Formula & Space group & Functional & Result \\
\hline
CaMnNiAs$_2$ & No. 119 & r2SCAN meta-GGA & Ca-site V$_{zz}$ -0.15 ×10²¹ V/m²; EFG asymmetry (Ca) 0.00; absolute value of eQV_zz/h at the calcium nucleus 0.152 MHz; highest zero-field quadrupole resonance frequency of the Ca nuclei 0.033 MHz; Mn-site V$_{zz}$ 1.91 ×10²¹ V/m²; EFG asymmetry (Mn) 0.00 \\
ZrO$_2$ & No. 125 & r2SCAN meta-GGA & m* of holes parallel to the (001) plane 2.5 m_e; effective mass of holes in the c direction 2.6 m_e \\
Rb2SrAs2O6 & C2/m & r2SCAN shifted to the HSE06 gap & E$_{onset}$ (direct absorption, α = 1/μm) 5.16 eV; computed blueshift of the absorption onset from the bandgap 0.01 eV; E$_{onset}$ (direct absorption, α = 10/μm) 5.50 eV; direct absorption coefficient at 589 nm 0.00 per μm; limiting efficiency of a 0.5-micrometre-thick solar cell based on the direct absorption spectrum 0.0 % \\
LiTl2YbCl6 & P21/c & r2SCAN+rVV10 & E above hull 0.0 meV per atom; cohesive energy of the solid 3.55 eV/atom; D$_{calc}$ 5.19 g/cc; SOC-corrected formation energy -1.882 eV/atom \\